dissociation step *CH<sub>3</sub>CO → *CH<sub>3</sub> + *CO on O/Ru(0001) with 13.8 O atoms per nm² already on the surface, slab area 1.02 × 10⁻¹⁴ cm² per cell by r2SCAN+rVV10//rev-vdW-DF2 (remark: not checked against measurements) => reaction energy E<sub>rxn</sub>, non-interacting separate adsorbates 0.37 eV
hydrogenated silicon nitride glass (SiN:H, H atomic fraction 20%) represented by Si<sub>44</sub>N<sub>62</sub>H<sub>26</sub>, reaction Si-H + CH3OH → Si-OCH3 + H2 of one molecule with one Si-H bond, one representative 1.48 Å bond, attacked Si coordinated by 1 H and 3 N, leaving H by 1 Si by r2SCAN+rVV10 (remark: this method missed its lab check on reaction energies; the glass is a bond-switching model) => ΔE<sub>r</sub> (free gas + empty glass → reacted glass + free gaseous byproduct, < 0 if favorable) -0.64 eV
the reaction Mo(CH3C(O)CHC(CH2)O)* → Mo* + CH3C(O)CHC(CH2)O* on Mo(111) by optB88-vdW//rev-vdW-DF2 (remark: this method puts whole depositions too far uphill) => reaction energy E<sub>rxn</sub>, non-interacting separate adsorbates 0.06 eV
the reaction SiH3F* → SiH3* + F* on Si/Ti-terminated C54-TiSi2(131) (axes a < b < c) by r2SCAN+rVV10//rev-vdW-DF2 (remark: not checked against measurements) => reaction energy E<sub>rxn</sub>, non-interacting separate adsorbates -1.08 eV
reaction AlH(acac)* → Al(acac)* + H* on Al/Rh-terminated RhAl(110), acac: acetylacetonate by RPBE//rev-vdW-DF2 (remark: this method puts whole depositions too far uphill) => reaction energy E<sub>rxn</sub>, non-interacting separate adsorbates -0.01 eV
pristine W(110), reaction Mo(CO)6 → Mo(CO)5* + CO* at a full inhibitor layer of aniline (bound by aniline → C6H6N* + ½ H2; 2.0 per nm²), 1.48 nm² of surface per supercell by rev-vdW-DF2//r2SCAN+rVV10 (remark: not checked against measurements; other bonds change too) => ΔE, separated reactants → adsorbed products -3.96 eV
POF<sub>3</sub>(a) → PF<sub>2</sub>O(a) + F(a) on the Rh(211) facet by r2SCAN+rVV10//rev-vdW-DF2 (remark: not checked against measurements; the slab's lower magnetic state isn't used) => reaction energy E<sub>rxn</sub>, non-interacting separate adsorbates -1.14 eV
CH<sub>3</sub>C* -> CH<sub>3</sub>* + C* at the Si-terminated tetragonal MoSi<sub>2</sub> (112) surface by RPBE//rev-vdW-DF2 (remark: not checked against measurements; the surface itself rearranges) => reaction energy E<sub>rxn</sub>, non-interacting separate adsorbates 0.44 eV
AlH(CH<sub>3</sub>)* → Al(CH<sub>3</sub>)* + H* on Al/Ni-terminated NiAl(110) by RPBE//rev-vdW-DF2 (remark: this method puts whole depositions too far uphill) => reaction energy E<sub>rxn</sub>, non-interacting separate adsorbates -0.11 eV
2×1-reconstructed Si(001) with all other surface sites terminated by H, reaction SnH3* + H* → SnH2* + H2(g) (elimination from an adsorbed fragment; the group's H leaves with the other site's H) at the two atoms of one dimer (Ge-SnH3 and Ge-H), simulation box cross-sectional area: 2.36 nm2 by r2SCAN+rVV10 (remark: not checked against measurements) => reaction energy (to the separated products, at the best site found) 0.84 eV
bare TiN(100), reaction Ru(tmm)(CO)3 → Ru(tmm)(CO)2* + CO* (Ru(tmm)(CO)3 = tricarbonyl(trimethylenemethane)ruthenium), 1.16 nm² cell by optB88-vdW//r2SCAN+rVV10 (remark: not checked against measurements) => reaction energy to the adsorbed products relative to the separated reactants (annealed surface) -1.33 eV
a-Al<sub>2</sub>O<sub>3</sub> with a surface OH coverage of 7.2 per nm², reaction [C4H12NSi]* + Mo(MeCp)(CO)2(NO) → [C4H12NSi]Mo(MeCp)(CO)(NO)* + CO (Mo(MeCp)(CO)2(NO) = dicarbonyl(methylcyclopentadienyl)(nitrosyl)molybdenum) at a full inhibitor layer of bis(dimethylamino)dimethylsilane (bound by SiMe2(NMe2)2 + H* → SiC4H12N* + C2H7N; 1.8 per nm²), 1.11 nm² of surface per supercell by rev-vdW-DF2//r2SCAN+rVV10 (remark: not checked against measurements; one patch of a glass that a learned potential made; the slab has a lower form) => ΔE, separated reactants → adsorbed products 0.94 eV, reaction energy from the separated reactants to the separated products 1.11 eV
amorphous TiO2 with 4.1 OH per nm², reaction O-H* + HfCl4 → O-HfCl3* + HCl, 1.46 nm² cell by optB88-vdW//r2SCAN+rVV10 (remark: not checked against measurements; one patch of a glass that a learned potential made) => ΔE, separated reactants → adsorbed products -1.60 eV, reaction energy from the separated reactants to the separated products -1.07 eV, by-product desorption energy 0.53 eV
pristine Co(0001), reaction MoCl5 → MoCl4* + Cl* at a full inhibitor layer of acetic acid (bound by AcOH → C2H3O2* + ½ H2; 6.8 per nm²), 1.47 nm² of surface per supercell by optB88-vdW//r2SCAN+rVV10 (remark: not checked against measurements; a product has no bond to the surface, and might desorb; the inhibitors move aside, over an unknown barrier) => ΔE, separated reactants → adsorbed products -0.70 eV
amorphous SiO<sub>2</sub> with a methylated surface, used as a model of SiOCH, having 2.8 Si-CH<sub>3</sub> and 1.4 OH per square nanometer, reaction O-H* + Hf(MeCp)2Me2 → O-Hf(MeCp)2Me* + CH4 (Hf(MeCp)2Me2 = dimethylbis(methylcyclopentadienyl)hafnium), 1.45 nm² of surface per supercell by HSE06-D3(BJ)//r2SCAN+rVV10 (remark: not checked against measurements; one patch of a glass that a learned potential made; the slab may have a lower form) => ΔE, separated reactants → adsorbed products -2.90 eV, reaction energy from the separated reactants to the separated products -2.73 eV, by-product desorption energy 0.17 eV
reaction cyclo[CH(Si)CHCHCHCH]* → (Cp)* + Si* on Ni/Si-terminated NiSi(111) by optB88-vdW//rev-vdW-DF2 (remark: not checked against measurements) => reaction energy E<sub>rxn</sub>, non-interacting separate adsorbates -0.51 eV
reaction Ni(dmap)* → Ni(CH3N(CH3)CH2C(CH3)O)* + H* on Ni-terminated δ-Ni2Si(100) (axes b < a < c), dmap: 1-dimethylamino-2-propoxide by r2SCAN+rVV10//rev-vdW-DF2 (remark: this method puts whole depositions too far uphill) => reaction energy E<sub>rxn</sub>, non-interacting separate adsorbates 0.28 eV
CH<sub>2</sub>N* → HCN* + H* on the Si-terminated tetragonal WSi<sub>2</sub>(112) surface by optB88-vdW//rev-vdW-DF2 (remark: not checked against measurements; the surface itself rearranges) => reaction energy E<sub>rxn</sub>, non-interacting separate adsorbates 0.23 eV
SiIN(CH<sub>3</sub>)<sub>2</sub>* dissociation to SiN(CH<sub>3</sub>)<sub>2</sub>* + I* over Si-terminated TiSi(210) (lattice constants b < c < a) by optB88-vdW//rev-vdW-DF2 (remark: not checked against measurements) => reaction energy E<sub>rxn</sub>, non-interacting separate adsorbates 0.02 eV
loss of one Cl atom from adsorbed AlHCl to the surface, forming AlH* and Cl*, on Al-terminated Al<sub>3</sub>Ti(110) by r2SCAN+rVV10//rev-vdW-DF2 (remark: this method puts whole depositions too far uphill) => reaction energy E<sub>rxn</sub>, non-interacting separate adsorbates 0.36 eV
Ta(NH)F<sub>2</sub>* decomposition to TaF<sub>2</sub>* and NH* over the N-terminated (10-11) facet of epsilon-TaN by r2SCAN+rVV10//rev-vdW-DF2 (remark: this method puts whole depositions too far uphill) => reaction energy E<sub>rxn</sub>, non-interacting separate adsorbates 0.20 eV
reaction CH3OH* → CH3* + OH* on Ir(111) precovered with 1.9 (EtCp) per nm², slab area 1.61 × 10⁻¹⁴ cm² per cell by rev-vdW-DF2 (remark: not checked against measurements) => reaction energy E<sub>rxn</sub>, non-interacting separate adsorbates -0.11 eV
the reaction Cu(P(CH3)3)* → Cu* + P(CH3)3* on Cu(111) by r2SCAN+rVV10//rev-vdW-DF2 (remark: this method puts whole depositions too far uphill) => reaction energy E<sub>rxn</sub>, non-interacting separate adsorbates 0.14 eV
loss of one H atom from adsorbed CH<sub>3</sub>C(CH<sub>3</sub>)N to the surface, forming CH<sub>3</sub>C(CH<sub>2</sub>)N* and H*, on Si-terminated CoSi<sub>2</sub>(111) by optB88-vdW//rev-vdW-DF2 (remark: not checked against measurements) => reaction energy E<sub>rxn</sub>, non-interacting separate adsorbates 0.05 eV